| compound | symmetry | case | expt. | method | remark | result |
|---|---|---|---|---|---|---|
| low-density a-InGaZnO4 (ρ = 4.75 g/cm³) | - | O atom (bonded to 2 In and 1 Ga; 3.00 Å from the defect) at interstitial H (charge -1; as H on metal; nearest metals Zn at 1.6 Å, In at 2.5 Å, Zn at 2.7 Å, Zn at 3.0 Å and In at 3.1 Å) | - | r2SCAN meta-GGA | such values missed their lab check; a learned potential made the glass; usually not the lowest form at this charge; includes a lasting rearrangement of the glass | NQCC C_Q for ¹⁷O 5.36 MHz; EFG asymmetry parameter η 0.39 |
| 5-layer stack of WS2 in AbA BcB CaC BcB AbA stacking | - | sites lettered from the bottom, anions in capitals | - | DFT-LDA | not checked against measurements | ⟨φ⟩_2 − ⟨φ⟩_1 (layer averages of the electrostatic potential at the atoms, numbered from the lowest layer) -66.8 mV; ⟨φ⟩_3 − ⟨φ⟩_2 (layer averages of the electrostatic potential at the atoms, numbered from the lowest layer) -77.4 mV; ⟨φ⟩_4 − ⟨φ⟩_3 (layer averages of the electrostatic potential at the atoms, numbered from the lowest layer) 77.4 mV; ⟨φ⟩_5 − ⟨φ⟩_4 (layer averages of the electrostatic potential at the atoms, numbered from the lowest layer) 66.8 mV |
| the gas-phase dissociative electron attachment e⁻ + RhCl → Rh⁻ + Cl | - | - | - | PBE0-D3(BJ)//ωB97X-D3(BJ) | not checked against measurements; an atom's spin-orbit lowering may be too small | thermochemical threshold at 0 K 2.60 eV |
| aqueous equilibrium [SiO(OH)3]⁻ + C2H4O2 ⇌ [Si(C2H3O2)(OH)4]⁻ | - | ligand, in any protonation state: acetate | - | ωB97M-V/SMD//B3LYP-D4 with 12 explicit outer waters plus a DLPNO-CCSD(T) correction found without them | not checked against measurements, and ωB97M-V/SMD's mean absolute error on binding constants is 1.8 log units | log K at 25 °C -1.8 |
| α-quartz silicon(IV) oxide | No. 154 | B_Si-H_i complex, net spin 1 μB at charge -1 and 0 μB at charge -2 | - | HISS + one-dimensional multiphonon theory with HSE06 coupling | one charge is never the lowest (negative U); it has rearranged away from the named sites; the pair isn't bound at some charges; one vibration describes it poorly; the repulsion is overstated; depends on where the coupling is taken; such values missed their lab check badly, and real capture can be far faster | electron trapping cross-section at room temperature, direct multiphonon mechanism, trap charge -1 before capture 6.2e-18 cm² |
| zinc-blende GaSb | F-43m | Zr on Ga's site | - | HSE06 hybrid DFT | - | closest zirconium–antimony distance, charge state +1 2.86 Å; Δr(Zr) from the lattice site, q = +1 2.43 Å; closest zirconium–gallium distance, charge state 0 2.83 Å; Δr(Zr) from the lattice site, q = 0 2.44 Å; closest zirconium–gallium distance, charge state -1 2.82 Å; Δr(Zr) from the lattice site, q = -1 2.45 Å |
| gaseous Ni(PF3)⁺ | - | doublet, cation of: (trifluorophosphine)nickel | - | ωB97X-D3(BJ) | - | zero-point energy 0.294 eV; lowest harmonic wavenumber ν̃_min 146 cm^-1; ω_max (harmonic) 1011 cm^-1 |
| Ti–Ge pair (neutral atoms, isolated) | - | lowest electronic state found, relative to the separate atoms | - | scalar-relativistic CCSD(T) | not checked against measurements | potential energy of interaction with the atoms 1.2 Å apart 42.44 eV; potential energy of interaction with the atoms 1.5 Å apart 10.89 eV; potential energy of interaction with the atoms 1.6 Å apart 6.349 eV; potential energy of interaction with the atoms 1.8 Å apart 1.493 eV; potential energy of interaction with the atoms 2 Å apart -0.646 eV; potential energy of interaction with the atoms 2.2 Å apart -1.235 eV |
| substitutional Mn (Si site) at the (110) twin boundary of NiSi in the MnP structure | - | 1.47 solute atoms per nm² | - | PBEsol + Landauer transport | the same calculation in r2SCAN missed its lab check on pure metals' clean boundaries; what a magnetic solute adds depends strongly on the functional; may not be converged | spin-up RA product 2.56 fΩ m²; spin-down resistance-area product 2.69 fΩ m² |
| amorphous-phase ZrO2 | - | reaction Zr-O + H2O → Zr-OH + H-O of one molecule with one Zr-O bond, at one 1.96 Å bond picked for a low product, with the attacked Zr bonded to 6 O, and the leaving O to 2 Zr at an angle of 146° to the bond | - | PBE0-D3(BJ) on r2SCAN+rVV10 geometries | not checked against measurements; a learned potential made the glass; other bonds change too; the search is unsure in glasses with a metal | pre-reactive complex energy relative to the separated reactants (free molecule and empty glass) -0.66 eV |
| 2H-molybdenum(IV) selenide | - | As_Mo defect | - | DD-RSH-CAM | not converged with the cell's size; a charge may not be stable; this method missed its lab check | (+/0) level relative to the valence band maximum 0.06 eV; donor ionization energy (+/0) 1.33 eV |
| substitutional Mg–Hf pair on Al sites at the 180° (10-10) domain wall of wurtzite AlN | - | the zigzag inversion boundary IDB*, charge 0, defect at (0.333, 0.667, 0) and (-0.667, -0.333, 0) of the non-polar parent's cell, one defect per 93 Å² of wall | - | LDA on r2SCAN+rVV10 geometries | not checked against measurements | binding energy of the defect to the domain wall, positive for attraction 0.083 eV; energy difference between the two domains (absolute value) 0.000 eV |
| one Mo atom on free-standing monolayer 1H-MoS2 with Re in place of one Mo | - | - | - | r2SCAN+rVV10 | not checked against measurements; assumes that the spin changes freely; a lower state that displaces an atom of the sheet isn't counted | activation energy for penetration of the sheet from its lowest-energy site 2.59 eV |
| RuAl | Pm-3m | F on Al's site | - | RPBE + defect scattering theory | not checked against measurements | residual resistivity per atomic percent in the dilute limit 5.70 μΩ cm per at.% |
| Sr2SnO4 (Ruddlesden-Popper) | - | stress-free, space group P42/ncm, the ideal Ruddlesden-Popper cell's axes a ≤ b | - | DFT (PBEsol) | not checked against measurements | ⟨B–X–B⟩ angle (B = octahedral cation, X = bridging anion) 169.7 degrees |
| coincidence interface of Al-terminated θ-CuAl2(001) with TiN(001) | - | matched at 1:4 surface cells, rotated by 0°, TiN strained by 0.3% and 0.3% | - | r2SCAN+rVV10 | not checked against measurements; an idealized interface | work of separation for cohesive failure in the CuAl2, leaving its interfacial layer bonded to the other side 2.92 J/m^2 |
| amorphous In-Zn oxide (In:Zn = 1:1) | - | In atom (with a share of the trapped electrons; neighbours O at 2.18, 2.21, 2.27, 2.35 and 2.41 Å; nearest metal Zn at 2.71 Å; 2.0 Å from the defect) at an O vacancy (charge 0; the missing O was bonded to 2 In and 3 Zn; nearest metals Zn at 1.7 Å, In at 2.0 Å, Zn at 2.2 Å, Zn at 2.6 Å and In at 2.6 Å) | - | LAK on r2SCAN geometries | such values missed their lab check, which had only other elements; a learned potential made the glass; the sign means little, as η is near 1 | indium-115 quadrupolar coupling C_Q 215 MHz; EFG asymmetry parameter η 0.93 |
| otherwise H-passivated (110) surface of Si | - | band of the scissor of SiH2 bonded to Cl and Ge (one mode per cell) at the reacting site before the step SiH2Cl* → SiH* + HCl(g) (at two bonded surface atoms (Ge-SiH2Cl and Ge-H)), 1.3 nm² cell | - | r2SCAN+rVV10 | not checked against measurements; this method's intensities are noisy on Si and Ge, and weak ones by twofold or more | I_IR per cell (E ⊥ surface) 5.2 km/mol |
| gaseous trimethoxy(methyl)silane (SiMe(OMe)3) | - | C atom (bonded to 3 H and Si), isolated molecule | - | RPBE ΔSCF on r2SCAN+rVV10 geometries | - | C 1s binding energy (referenced to the vacuum level, calibrated to one measured line) 290.02 eV; XPS chemical shift of C 1s vs. C bonded to 4 H in CH4(g) -0.82 eV |
| cubic aluminum monophosphide | - | H_i defect, charge +1, no free-carrier scattering, 1e20 defects/cm³ | - | PBEsol (partly with r2SCAN force constants) + T-matrix and Boltzmann transport | the same calculation in r2SCAN missed its lab check on dopants that give free carriers; the defect's scattering is probably a little low; rough, as an atom is too loosely held to be harmonic; rough, as it relaxed to another structure than r2SCAN's; that move may be an artifact of one k-point | relative lowering of the 300 K lattice thermal conductivity 57 %; defect contribution to the thermal resistivity at room temperature 16 m K/kW |
| gas-phase reaction Zr(SiMe3)(NMe2)3 → Zr(NMe2)3 + SiMe3 | - | - | - | a collision-limit estimate on PBE0-D3(BJ) | not checked against measurements | common logarithm of an upper bound on the high-pressure-limit rate constant in s⁻¹ at 200 °C -8.5; common logarithm of an upper bound on the high-pressure-limit rate constant in s⁻¹ at 300 °C -3.6; common logarithm of an upper bound on the high-pressure-limit rate constant in s⁻¹ at 400 °C -0.1 |
| gaseous Pt(PF3)2 | - | name: bis(trifluorophosphine)platinum | - | binary-encounter-Bethe (BEB) theory on Hartree-Fock orbitals with an ωB97M-V threshold | not checked against measurements; Hartree-Fock's electronic state may differ from DFT's | peak total electron-impact ionisation cross-section 15.8 Å²; E(σ_max) for electron-impact ionization 101 eV |
| the gas-phase reaction MoO2Br2 + cyclo[CH2SiH2CH2SiH2] → MoO2(CH2SiH2CH2SiH2Br)Br | - | second reactant: a molecular model of a carbosilane ring of two Si; surface modeled: a low-k organosilicate | - | transition-state theory with Eckart tunneling on ωB97M-V//ωB97X-D3(BJ) | not checked against measurements | log₁₀ of the rate coefficient in cm³ molecule⁻¹ s⁻¹ at 100 °C in the high-pressure limit -32.5; log₁₀ of the rate coefficient in cm³ molecule⁻¹ s⁻¹ at 200 °C in the high-pressure limit -28.9; log₁₀ of the rate coefficient in cm³ molecule⁻¹ s⁻¹ at 300 °C in the high-pressure limit -26.5; log₁₀ of the rate coefficient in cm³ molecule⁻¹ s⁻¹ at 400 °C in the high-pressure limit -24.8 |
| rhenium | No. 194 | - | Re (hexagonal close-packed, P63/mmc): cohesive energy = 791 kJ/mol (enthalpy of sublimation) | RPBE | - | energy of cohesion 7.05 eV/atom |